{"formula": "Ruddlesden-Popper barium orthostannate", "sg": "I4/mmm, #139", "case": "-0.8% uniaxial strain along [001]", "xc": "DFT (PBEsol)", "hole mass (harmonic mean over directions) [m_e]": 1.676, "energy relative to the unstrained cell [meV/atom]": 0.596, "uniaxial stress, positive in tension [GPa]": -1.342}
{"formula": "zinc-blende ZnS", "case": "+2.4% biaxial strain in the (001) plane", "xc": "DFT (PBE)", "hole mass (harmonic mean over directions) [m_e]": 0.368, "lab value": "unstrained ZnS (zincblende, F-43m): hole mass = 0.59 m_e (300 K)"}
{"formula": "cadmium cyanamide (CdCN2)", "sg": "R-3m, #166", "case": "at 10 GPa", "xc": "rev-vdW-DF2", "calculated smallest direct gap [eV]": 2.571}
{"formula": "GeC7", "sg": "P-43m, #215", "xc": "DFT (PBEsol)", "volume [Å³ per atom]": 7.1}